Calculated properties

We ran r2SCAN+rVV10 on PaHSeBr (R3m) and found that its magnetisation is 0.13 T and its spin polarisation at Fermi level is 100 %.
We ran r2SCAN+rVV10 on YTmH2Br4 (P-6m2) and found that its nearest neighbours (Tm–H) is 2.18 Å, its nearest neighbours (Y–H) is 2.18 Å, its nearest neighbours (Tm–Br) is 2.88 Å and its nearest neighbours (Y–Br) is 2.91 Å.
We ran DFT (r2SCAN) on In2TiMg (P4/mmm) and found that its states at the Fermi level is 0.52 per eV per atom.
When Co2TiMg (P4/mmm) is calculated with DFT (r2SCAN), the field gradient Vzz (Mg) is -0.16 ×10²¹ V/m², the field gradient's asymmetry (Mg) is 0.00, the quadrupole coupling size (Mg) is 0.769 MHz, the highest NQR line (Mg) is 0.231 MHz, the field gradient Vzz (Ti) is 2.86 ×10²¹ V/m² and the field gradient's asymmetry (Ti) is 0.00.
We ran DFT (r2SCAN) on KCdZn2B2O6F (P-31c) and found that its bulk modulus is 90 GPa.
We ran r2SCAN+rVV10 on BiSnAu2Ba (I-4m2) and found that its states at the Fermi level per eV per atom of its element (Ba 5d) is 0.38, its states at the Fermi level per eV per atom of its element (Au 5d) is 0.092, its states at the Fermi level per eV per atom of its element (Sn 5s) is 0.050, its states at the Fermi level per eV per atom of its element (Sn 5p) is 0.54, its states at the Fermi level per eV per atom of its element (Bi 6s) is 0.026 and its states at the Fermi level per eV per atom of its element (Bi 6p) is 0.34.
When Y8CAs4S3 (R-3m) is calculated with DFT (r2SCAN), the mean Bader basin volume (Y) is 15.2 Å³, the mean Bader basin volume (C) is 24.1 Å³, the mean Bader basin volume (As) is 32.1 Å³ and the mean Bader basin volume (S) is 27.8 Å³.
When Mn2Cu2O7 (C2/c) is calculated with r2SCAN+U, the mean electron effective mass is 1.30 electron masses.
When VCa2O4Cl (Pbcm) is calculated with DFT (r2SCAN), the elastic constant (C44) is 37.9 GPa, the elastic constant (C55) is 23.3 GPa and the elastic constant (C66) is 35.7 GPa.
When CrGeVO6 (P4_2nm) is calculated with r2SCAN+U, the energy above hull is 58 meV/atom and the density is 5.19 g/cm³.
When VP2H8Br6 (I4/m) is calculated with r2SCAN+rVV10, the electron density of states mass is 3.3 m_e, the effective density of conduction states at 300 K is 1.5e+20 per cm³, the distance to the next conduction band of its spin is 0.00 eV, the distance to the conduction bottom of the other spin is 0.80 eV, the hole mass is 6.6 m_e and the hole density of states mass is 3.7 m_e.
We ran r2SCAN+rVV10 on NbCu3Te3S (R3m) and found that its electron density of states mass is 2.3 m_e, its effective density of conduction states at 300 K is 9e+19 per cm³, its distance to the next conduction band is 0.38 eV, its hole mass is 0.43 m_e, its hole density of states mass is 0.43 m_e and its effective density of valence states at 300 K is 7e+18 per cm³.